Relaxed structures from a DFT study of atomic P adsorbed on Mo/Si-terminated tetragonal MoSi2(110)

They can include metastable forms and reference structures, such as a clean host or a free molecule. Learned potentials proposed many of the starting structures, and made any amorphous part.

A slab (Mo28PSi56), relaxed in rev-vdW-DF2 with the first 42 atoms held:
85
Lattice="12.0174 0 0 -6.0044 10.4182 0 0 0 22.5" pbc="T T F"
Si 10.746 0.245 6
Mo 8.155 0.744 6
Si 5.564 1.243 6
Si 3.021 1.733 6
Mo 0.43 2.232 6
Si 9.857 2.732 6
Si 7.314 3.222 6
Mo 4.723 3.721 6
Si 2.132 4.22 6
Si -0.411 4.71 6
Mo -3.002 5.209 6
Si 6.424 5.708 6
Si 3.881 6.198 6
Mo 1.29 6.697 6
Si -1.301 7.197 6
Si -3.844 7.686 6
Mo 5.583 8.186 6
Si 2.992 8.685 6
Si 0.449 9.175 6
Mo -2.142 9.674 6
Si -4.733 10.173 6
Mo 0 0 8.274
Si 9.426 0.499 8.274
Si 6.884 0.989 8.274
Mo 4.293 1.488 8.274
Si 1.702 1.988 8.274
Si -0.841 2.477 8.274
Mo 8.585 2.977 8.274
Si 5.994 3.476 8.274
Si 3.451 3.966 8.274
Mo 0.86 4.465 8.274
Si -1.731 4.964 8.274
Si 7.744 5.454 8.274
Mo 5.153 5.953 8.274
Si 2.562 6.452 8.274
Si 0.019 6.942 8.274
Mo -2.572 7.441 8.274
Si 6.854 7.941 8.274
Si 4.312 8.431 8.274
Mo 1.721 8.93 8.274
Si -0.871 9.429 8.274
Si -3.413 9.919 8.274
Mo 8.155 0.75 10.52
Mo 0.428 2.237 10.517
Mo 4.723 3.724 10.505
Mo 9.015 5.206 10.505
Mo 1.292 6.693 10.516
Mo 5.584 8.18 10.52
Si 0.465 9.171 10.535
Si -4.748 10.177 10.535
Si 10.735 0.248 10.563
Si 5.563 1.25 10.59
Si 3.024 1.741 10.59
Si 9.857 2.736 10.57
Si 7.31 3.225 10.564
Si 2.135 4.217 10.564
Si -0.414 4.713 10.564
Si 6.428 5.706 10.563
Si 3.882 6.195 10.57
Si -1.304 7.19 10.589
Si -3.842 7.68 10.59
Si 3.003 8.683 10.563
Mo -2.142 9.674 10.566
Mo 11.994 0.006 12.702
Mo 8.583 3.008 12.716
Mo 0.861 4.465 12.713
Mo 5.155 5.923 12.716
Mo 1.744 8.925 12.702
Si 9.387 0.512 12.837
Mo 4.287 1.462 12.775
Si 1.654 1.99 12.841
Si -0.82 2.477 12.822
Si 5.963 3.453 12.798
Si 3.474 3.941 12.798
Si -1.753 4.99 12.798
Si 7.775 5.478 12.797
Si 2.542 6.454 12.822
Si 0.067 6.94 12.841
Mo -2.567 7.468 12.774
Si 4.351 8.418 12.837
Si -0.742 9.404 12.796
Si -3.542 9.945 12.795
Si 6.929 0.985 12.852
Si 6.81 7.946 12.852
P -2.142 9.675 14.524

A slab (Mo28PSi56), relaxed in rev-vdW-DF2 with the first 42 atoms held:
85
Lattice="12.0174 0 0 -6.0044 10.4182 0 0 0 22.5" pbc="T T F"
Si 10.746 0.245 6
Mo 8.155 0.744 6
Si 5.564 1.243 6
Si 3.021 1.733 6
Mo 0.43 2.232 6
Si 9.857 2.732 6
Si 7.314 3.222 6
Mo 4.723 3.721 6
Si 2.132 4.22 6
Si -0.411 4.71 6
Mo -3.002 5.209 6
Si 6.424 5.708 6
Si 3.881 6.198 6
Mo 1.29 6.697 6
Si -1.301 7.197 6
Si -3.844 7.686 6
Mo 5.583 8.186 6
Si 2.992 8.685 6
Si 0.449 9.175 6
Mo -2.142 9.674 6
Si -4.733 10.173 6
Mo 0 0 8.274
Si 9.426 0.499 8.274
Si 6.884 0.989 8.274
Mo 4.293 1.488 8.274
Si 1.702 1.988 8.274
Si -0.841 2.477 8.274
Mo 8.585 2.977 8.274
Si 5.994 3.476 8.274
Si 3.451 3.966 8.274
Mo 0.86 4.465 8.274
Si -1.731 4.964 8.274
Si 7.744 5.454 8.274
Mo 5.153 5.953 8.274
Si 2.562 6.452 8.274
Si 0.019 6.942 8.274
Mo -2.572 7.441 8.274
Si 6.854 7.941 8.274
Si 4.312 8.431 8.274
Mo 1.721 8.93 8.274
Si -0.871 9.429 8.274
Si -3.413 9.919 8.274
Mo 8.149 0.726 10.501
Mo 0.436 2.251 10.501
Mo 4.729 3.723 10.526
Mo -3.003 5.211 10.544
Mo 1.29 6.697 10.509
Mo 5.583 8.184 10.543
Mo -2.148 9.672 10.526
Si 10.737 0.259 10.55
Si 5.561 1.233 10.563
Si 3.024 1.743 10.563
Si 9.865 2.718 10.551
Si 7.314 3.196 10.556
Si 2.139 4.225 10.559
Si -0.415 4.718 10.577
Si 6.426 5.709 10.593
Si 3.886 6.197 10.58
Si -1.305 7.198 10.581
Si -3.846 7.686 10.593
Si 2.996 8.677 10.577
Si 0.442 9.17 10.559
Si -4.733 10.199 10.556
Mo -0.034 0.074 12.698
Mo 4.293 1.488 12.714
Mo 8.619 2.902 12.698
Mo 0.884 4.492 12.712
Mo 1.697 8.903 12.712
Si 9.394 0.43 12.808
Si 6.91 0.97 12.806
Si 1.675 2.007 12.807
Si -0.809 2.547 12.808
Si 5.974 3.422 12.842
Si 3.486 3.989 12.82
Si 7.769 5.189 12.799
Mo 5.193 5.928 12.777
Si 2.564 6.451 12.802
Si 0.018 6.943 12.803
Mo -2.613 7.467 12.777
Si 6.831 8.206 12.798
Si -0.905 9.405 12.82
Si -3.394 9.974 12.842
Si -1.734 4.938 12.884
Si 4.315 8.458 12.884
P 7.298 6.697 14.347
